According to hybrid DFT (HSE06), SrYPd2 (Pm) (remark: doubtful: it includes the strain energy of another functional's geometry) has a ΔH_mix relative to YPd (Cmcm) and SrPd (Cmcm) of 64.89 meV atom⁻¹.
According to optB88-vdW, Sr3YPd4 (Cm) (remark: doubtful: it includes the strain energy of another functional's geometry) has a ΔH_mix relative to YPd (Cmcm) and SrPd (Cmcm) of 25.46 meV atom⁻¹.